Within r2SCAN+rVV10, CuZn2GaS4 (I-42m, #121) is found to have a net magnetization of 0.00 Bohr magnetons per atom.